## hexagonal Ti4InSnC2 [P-6m2]
PET-MAD-S 1.6 (machine-learned potential) results
bulk modulus B: 122 GPa

## monoclinic Hg2Zn3Cd5S4Se6 [Cm]
PET-OMAD-S (machine-learned potential) results
bulk modulus B: 57 GPa

## orthorhombic Sc3As2Se [Immm]
PBEsol results
bulk modulus B: 92 GPa

## orthorhombic Ce3UB3C5 [Pmm2]
SevenNet-0 (machine-learned potential) results
bulk modulus B: 142 GPa

## Cr2Pd2Ag3Au [Fmmm]
r2SCAN results
bulk modulus B: 126 GPa

## monoclinic Bi3AsSe3 [P2_1/m]
MACE-MPA-0+D3(BJ) (machine-learned potential) results
bulk modulus B: 41 GPa

## rhombohedral AuBi2Te [R-3m]
PBEsol results
remark: doubtful: it relaxed to a cell whose proportions differ from the given one's by over 8%
bulk modulus B: 66 GPa

## monoclinic Nb5TiC6 [C2/m]
PET-OMat-S (machine-learned potential) results
bulk modulus B: 282 GPa

## cubic Ca2RuAlO6 [Fm-3m]
PBEsol results
remark: not the ground state; doubtful
bulk modulus B: 181 GPa

## TaCo4Al5 [P4/mmm]
PBEsol results
bulk modulus B: 186 GPa

## monoclinic LiRuO3 [P2_1/m]
PBEsol results
bulk modulus B: 61 GPa

## tetragonal CoPt [P4/nmm]
PET-OMat-S (machine-learned potential) results
bulk modulus B: 208 GPa

## orthorhombic Fe2Ir [Cmcm]
PBEsol results
remark: not the ground state; doubtful
bulk modulus B: 212 GPa

## Au2Ag3Zn6 [C2/m]
PBEsol results
bulk modulus B: 106 GPa

## monoclinic Ba3ZnNi2O6 [C2]
HSE06 results
bulk modulus B: 91 GPa

## hexagonal Sc6Sb2P [P-62m]
HSE06 results
bulk modulus B: 89 GPa